First-principles data

Compound	Space group	System	Functional	Remark	Defect formation energy [eV]
R8 Si	R-3	neutral Si vacancy (site 2 of 2), 32-atom cell, from the pure elements	DFT-LDA	doubtful: it includes the strain energy of another functional's geometry	2.65
hexagonal close-packed rhodium	-	neutral H interstitial (H_i), 36-site supercell, all Δμ = 0 relative to the elemental phases	GGA-PBE	-	0.30
Heusler TiRu2Al	Fm-3m	neutral Ti-on-Ru antisite, 32-atom cell, from the pure elements	SevenNet-0 (machine-learned potential)	-	0.67
InGaN2	P3m1	neutral In vacancy (site 2 of 3), 36-atom cell, from the pure elements	GGA-PBE	-	5.90